Computed values

When AlGa2O6Rb3 (C2/m) is calculated with MACE-MPA-0 (machine-learned potential), the volume is 13 Å³ per atom.

When Br2ILi (R-3m) is calculated with DFT-PBEsol, the formation energy is -1.0 eV per atom.

When Ge2O7ScY (C2) is calculated with DFT-HSE06, the volume is 13 Å³ per atom.

We ran DFT-HSE06 on B2CTe (I-42d) and found that its theoretical band gap is 0.9 eV.

We ran vdW-DF3-opt2 on I8KRb3 (Cm) and found that its formation energy is -1.3 eV per atom.

We ran DFT-PBEsol on Mg2Zn5Se7 (R3m) and found that its elastic constant C13 is 36.41 GPa, its elastic constant C33 is 109.4 GPa, its elastic constant C44 is 17.27 GPa, its Poisson's ratio (Hill average) is 0.331, its longitudinal speed of sound in a polycrystal is 4.344 km/s and its transverse speed of sound in a polycrystal is 2.186 km/s.

We ran optB88-vdW on Mg2Cd2Se3Te (Pm) and found that its volume is 30 Å³ per atom.

We ran rMGGAC on Li2HgTe2 (I4/mmm) and found that its mean electron effective mass is 0.27 electron masses.

We ran DFT (LDA) on Mg5STe4 (I-4m2) (remark: doubtful: it includes the strain energy of another functional's geometry) and found that its formation energy is -1.0 eV per atom.

When Ag5Cu (Pmmm) is calculated with DFT-PBEsol, the volume is 16 Å³ per atom.

When At2GdH (P6_3/mmc) is calculated with HSE06+D3(BJ), the net magnetic moment is 1.8 μB per atom.

We ran SOGGA on NiY2Zn (Fm-3m) and found that its elastic Debye temperature is 299.4 K.